In4Al3Sb7 [Cm], neutral In-site vacancy (site 1 of 4), 42-atom cell
functional: GGA-PBEsol
remark: doubtful: the moment doesn't fit the electron count, so bands are partly filled on this k-mesh
net spin moment of the cell: 0.533 μB
largest spin moment on one atom: 0.048 μB

ilmenite-type CaSnO3, Sc-on-Sn substitution, 1 in 8
functional: r2SCAN+D3(BJ)-ATM
net spin moment of the cell: 1 μB
largest spin moment on one atom: 0.154 μB

SrSi2-type BaSi2, Al-on-Si substitution, 1 in 32
functional: r2SCAN meta-GGA
net spin moment of the cell: 1 μB
largest spin moment on one atom: 0.157 μB

orthorhombic perovskite BaTiO3, Mg-on-Ti substitution, 1 in 8
functional: GGA-PBEsol
remark: doubtful
net spin moment of the cell: 0.236 μB
largest spin moment on one atom: 0.019 μB

ullmannite-type IrSbSe [P213], Fe substituting for Ir, 1 in 8
functional: r2SCAN+SOC
net spin moment of the cell: 1.012 μB
largest spin moment on one atom: 1.545 μB
largest orbital moment on one atom, in size: 0.047 μB

RbCaBrI2 [P21/m], Se substituting for Br, 1 in 6
functional: DFT-LDA
net spin moment of the cell: 1 μB
largest spin moment on one atom: 0.804 μB

beta-KSiH3, neutral H interstitial, 40-atom cell
functional: r2SCAN meta-GGA
net spin moment of the cell: 1 μB
largest spin moment on one atom: 0.102 μB

CsFeS2O8 [P-3], neutral O vacancy (2-fold site), 36-atom cell
functional: r2SCAN meta-GGA
remark: not the ground state
net spin moment of the cell: 15 μB
largest spin moment on one atom: 4.070 μB

TaMo3Se6Te2 [P3m1], Sb substituting for Mo (site 2 of 3), 1 in 9
functional: GGA-PBEsol
remark: doubtful
net spin moment of the cell: 0.000 μB

ordered Ga0.25Al0.75N [P-4m2], neutral Al-site vacancy (site 2 of 2), 32-atom cell
functional: DFT-LDA
net spin moment of the cell: 0.936 μB
largest spin moment on one atom: 0.158 μB

SrMg2H6 [P4/mmm], neutral Mg-site vacancy, 72-atom cell
functional: LDA+SOC
remark: doubtful: the moment doesn't fit the electron count, so bands are partly filled on this k-mesh
net spin moment of the cell: 0.889 μB
largest spin moment on one atom: 0.260 μB
largest orbital moment on one atom, in size: 0.000 μB

In7AlP7As [Pm], neutral In vacancy (site 4 of 7), 32-atom cell
functional: HSE06 hybrid DFT
remark: doubtful
net spin moment of the cell: 0.500 μB
largest spin moment on one atom: 0.300 μB

zircon-type BiVO4, Co-on-Bi substitution, 1 in 8
functional: r2SCAN meta-GGA
net spin moment of the cell: 4 μB
largest spin moment on one atom: 3.008 μB

Mg2Zn6S7Se [Cm], neutral Mg vacancy (site 2 of 2), 32-atom cell
functional: r2SCAN+rVV10
remark: doubtful: the moment doesn't fit the electron count, so bands are partly filled on this k-mesh
net spin moment of the cell: 1.851 μB
largest spin moment on one atom: 0.387 μB

BaSb2B2O7 [R32], Hf-on-Sb substitution, 1 in 8
functional: r2SCAN meta-GGA
remark: doubtful: the moment doesn't fit the electron count, so bands are partly filled on this k-mesh
net spin moment of the cell: 0.778 μB
largest spin moment on one atom: 0.013 μB

Ti3Pt3GeSi2 [Imm2], neutral Ge-site vacancy, 36-atom cell
functional: r2SCAN meta-GGA
remark: doubtful: the moment doesn't fit the electron count, so bands are partly filled on this k-mesh
net spin moment of the cell: 0.893 μB
largest spin moment on one atom: 0.172 μB

KNiRhCl6 [P312], neutral Ni interstitial, 27-atom cell
functional: GGA-PBEsol
net spin moment of the cell: 6.001 μB
largest spin moment on one atom: 1.361 μB

Cd3ZnS2Te2 [P3m1], neutral Cd vacancy (site 3 of 3), 32-atom cell
functional: AM05
remark: doubtful
net spin moment of the cell: 0.222 μB
largest spin moment on one atom: 0.034 μB

RaCuB2O5 [C2], neutral Cu interstitial, 27-atom cell
functional: GGA-PBEsol
remark: doubtful
net spin moment of the cell: 2 μB

ordered CdSe0.5Te0.5 [Pmc21], Sb-on-Se substitution, 1 in 8
functional: DFT-LDA
remark: doubtful: the moment doesn't fit the electron count, so bands are partly filled on this k-mesh
net spin moment of the cell: 0.750 μB
largest spin moment on one atom: 0.336 μB

SiO2 [Ibam], Be-on-Si substitution (site 2 of 2), 1 in 12
functional: SOGGA
net spin moment of the cell: 1.999 μB
largest spin moment on one atom: 0.495 μB

Ca3Y3AgS8 [R-3m], neutral Ca vacancy, 30-atom cell
functional: r2SCAN+rVV10
net spin moment of the cell: 2 μB
largest spin moment on one atom: 0.247 μB

TlCuMnSe2 [I-4m2], Al-on-Mn substitution, 1 in 5
functional: r2SCAN+rVV10
remark: not the ground state
net spin moment of the cell: 19.01 μB
largest spin moment on one atom: 4.238 μB

Cs2RbK2CuSb2 [R-3m], neutral Cu-site vacancy, 32-atom cell
functional: GGA-PBEsol
net spin moment of the cell: 0.997 μB
largest spin moment on one atom: 0.237 μB

ordered GeS1.5Se0.5 [Cm], I-on-Se substitution, 1 in 6
functional: DFT-LDA
remark: doubtful: the moment doesn't fit the electron count, so bands are partly filled on this k-mesh
net spin moment of the cell: 0.556 μB
largest spin moment on one atom: 0.064 μB

PtSeTe [C2/m], vanadium-on-Pt substitution (next to 6 Se), 1 in 12
functional: HSE06+D3(BJ)
net spin moment of the cell: 2.041 μB
largest spin moment on one atom: 1.953 μB

BiTaO4 [P-1], Pd substituting for Ta (site 1 of 2), 1 in 4
functional: GGA-PBEsol
remark: doubtful: the moment doesn't fit the electron count, so bands are partly filled on this k-mesh
net spin moment of the cell: 0.613 μB
largest spin moment on one atom: 0.122 μB

γ-TeO2 [P212121], Br substituting for O (next to 1 Te), 1 in 16
functional: GGA-PBEsol
net spin moment of the cell: 0.999 μB
largest spin moment on one atom: 0.337 μB

CuAlSe2 [P42/m], neutral Al antisite on the Se site, 32-atom cell
functional: DFT-LDA
net spin moment of the cell: 0.984 μB
largest spin moment on one atom: 0.229 μB

alpha-PbO2-type SnO2 [Pbcn], Au-on-Sn substitution, 12.5% Au
functional: SCAN+rVV10
net spin moment of the cell: 1 μB
largest spin moment on one atom: 0.407 μB

CuAlCl4 [I-4], Zn-on-Cu substitution, 12.5% Zn
functional: GGA-PBEsol
net spin moment of the cell: 1 μB
largest spin moment on one atom: 0.399 μB

Li3LaAt6 [C2], neutral La antisite on the Li site (site 2 of 3), 30-atom cell
functional: r2SCAN meta-GGA
net spin moment of the cell: 2 μB
largest spin moment on one atom: 0.555 μB